DFT results

| Compound | Space group | Case | Theory | Remark | Theoretical smallest direct gap [eV] |
|---|---|---|---|---|---|
| Br6LiRbTe | P312 | in the RbLiTeCl6 lattice | PBEsol+D3 | doubtful: it relaxed to a cell whose proportions differ from the given one's by over 8% | 1.865 |
| S2SeZn3 | Pmn2_1 | - | AM05 | - | 1.586 |